DFT results

Crystal  Symmetry  System  Functional  Result
BaAl2TiO6  P4/mmm  -  rigid-ion Morse (force field)  elastic constant C11 176.1 GPa; elastic constant C12 243.9 GPa; elastic constant C13 128.3 GPa; elastic constant C33 298.9 GPa; elastic constant C44 6.30 GPa
NbSi2C3  P3m1  -1.2% biaxial strain in the (11-20) plane  DFT (LDA)  volume 11 Å³ per atom